Computed values

Q: What does WC give for the (100) facet of CaPtAl (Pnma) (14.2 Å slab)?
A: The density of states N(E) averaged over approximately E_F ± 0.2 eV is 0.575 states/eV per atom.

Q: What does HSE06 give for the (110) facet of Ti2NbRh3 (P4/mmm) (8.2 Å slab)?
A: The theoretical band gap is 0.00 eV.

Q: What does PBEsol give for zinc on the aluminum site in La2Ni4AlP3 (P-4m2) (sublattice concentration 1/4)?
A: The substitution energy is 0.51 eV.

Task: estimate the r2SCAN+D3(BJ) result for InGaTe3 (Cmc2_1).
Answer: ρ 5.852 g/cc, average nearest-neighbor distance 2.676 Å, unit-cell parameter a 4.235 Å, b lattice parameter 21.84 Å, cell length c 6.962 Å and average Te nearest-neighbor distance 2.633 Å

Q: What does PBEsol give for Mg2ScPd2 (P-3m1)?
A: The heat of formation is -0.60 eV per atom.

Q: What does r2SCAN give for a neutral tellurium-on-sulfur antisite (next to 1 Nb and 2 Re) in NbReS2Te2 (Imm2) (36-atom host supercell)?
A: The avg. 1NN radial relaxation around the defect (+ outward, − inward) is 0.035 Å and the largest displacement of a host atom is 0.080 Å.

Q: What does PBEsol give for the neutral gold vacancy in La2AuAl6Ge4 (R-3m) (52-atom cell, chemical potentials of the pure elements)?
A: The ΔE_f is 2.95 eV.

Task: estimate the LDA result for sulfur on the selenium site (site 2 of 2) in Ge3Se2Te (P3m1) (sublattice concentration 1/8) (remark: doubtful: it includes the strain energy of another functional's geometry).
Answer: substitution energy -0.15 eV

Task: estimate the r2SCAN result for Cd4Zn3HgSe4Te4 (Cm) (remark: doubtful: it includes the strain energy of another functional's geometry).
Answer: heat of formation -0.55 eV per atom

Task: estimate the LDA result for PtSTe (Cm).
Answer: atomic volume 22.2 Å³ per atom

Task: estimate the PBEsol result for Mo5Ag2 (I4/mmm).
Answer: density of states N(E) averaged over approximately E_F ± 0.4 eV 0.801 states/eV per atom

Q: What does PBEsol+SOC give for the (100) facet of UOS (P4/nmm) (3.7 Å slab) (remark: doubtful: differences from other cells or methods may come from unequal k-meshes, smearings or other settings)?
A: The net magnetization is 0.56 μB/atom.

Task: estimate the MGGAC result for CsGeSbBr6 (P312) (remark: doubtful).
Answer: hole conductivity effective mass (directional harmonic mean) 4.960 m0

Q: What does r2SCAN give for the (11-20) facet of TlMnAsI6 (P312) (14.6 Å slab)?
A: The E_vac − E_VBM is 5.91 eV.

Task: estimate the PBEsol result for neutral interstitial calcium in CaPt6B2 (P-31m) (27-atom host supercell).
Answer: density of states N(E) averaged over approximately E_F ± 0.4 eV 0.300 states/eV per atom

Task: estimate the r2SCAN result for a neutral interstitial fluorine atom in InGa5PAs5 (Pm) (24-atom host supercell).
Answer: largest displacement of a host atom 0.279 Å

Task: estimate the TM result for a neutral W vacancy (next to 1 Ge and 9 Si) in VW4Ge2Si8 (Fmm2) (45-atom cell, from the pure elements) (remark: doubtful: it includes the strain energy of another functional's geometry).
Answer: ΔE_f 3.73 eV

Q: What does HSE12s give for Hg3ZnTe4 (Amm2)?
A: The theoretical maximum gap around the Fermi energy is 0.426 eV and the theoretical HOMO-LUMO energy gap ΔE_HL is 0.426 eV.

Task: estimate the SevenNet-l3i5 (machine-learned potential) result for La4Rh4InGa (C2/m).
Answer: heat of formation -0.80 eV per atom

Task: estimate the r2SCAN result for Ag2AuVS4 (I-42m).
Answer: density of states N(E) averaged over approximately E_F ± 0.4 eV 0.212 states/eV per atom

Task: estimate the HSE06 result for the (100) surface of CrSnO4 (I-4m2) (5.7 Å film).
Answer: max. atomic spin moment m_s 2.155 μB

Q: What does r2SCAN give for the (010) surface of In2Ga2P3As (Cm) (8.1 Å film)?
A: The E_surf is 0.62 J/m2.

Q: What does LDA give for a neutral O vacancy (site 1 of 9) in MgC5P2H16O9Cl2 (P-1) (70-atom cell, from the pure elements) (remark: doubtful: it includes the strain energy of another functional's geometry)?
A: The ΔE_f is 4.04 eV.

Q: What does HSE06 give for TaPd5Zn4 (P4/mmm)?
A: The theoretical band gap is 0.00 eV.

Task: estimate the HSEsol result for the (010) facet of Ca2N2I (C2/c) (8.1 Å slab) (remark: doubtful: this k-mesh is coarse for a metal).
Answer: E_vac − E_VBM 3.55 eV

Task: estimate the vdW-DF result for a neutral lanthanum-on-palladium antisite (site 1 of 3) in La2Pd4Zn3In (P-4m2) (30-atom host supercell).
Answer: density of states N(E) averaged over approximately E_F ± 0.4 eV 0.651 states/eV per atom

Task: estimate the mBEEF result for sodium on the calcium site (12-fold site) in Ca3Pd9B2Sn (P-3m1) (sublattice concentration 1/6) (remark: doubtful: it includes the strain energy of another functional's geometry).
Answer: substitution energy 1.47 eV

Q: What does r2SCAN give for lead on the indium site (site 1 of 3) in In7GaP8 (Fmm2) (sublattice concentration 1/14)?
A: The unit-cell parameter a is 8.345 Å, the b lattice parameter is 16.61 Å, the cell length c is 11.71 Å, the mean distance between the dopant and its 4 nearest neighbours is 2.709 Å and the relative change in volume per atom is 1.444 %.

Q: What does PBEsol give for sodium on the zirconium site in ZrGeO4 (C2/c) (sublattice concentration 1/4) (remark: doubtful: it relaxed to a cell whose proportions differ from the given one's by over 8%)?
A: The net μ_spin per cell is 3 μB and the max. atomic spin moment m_s is 0.455 μB.

Q: What does r2SCAN give for palladium on the gold site in AuAg2 (Fddd) (sublattice concentration 1/8)?
A: The density of states N(E) averaged over approximately E_F ± 0.4 eV is 0.288 states/eV per atom.

Task: estimate the r2SCAN result for the neutral silicon vacancy (site 1 of 5) in Ge10Si5C (P1) (32-atom cell, chemical potentials of the pure elements).
Answer: ΔE_f 2.60 eV

Q: What does BEEF-vdW give for lead on the tin site in La3NiSn (P6_3/mmc) (sublattice concentration 1/6)?
A: The substitution energy is 0.34 eV.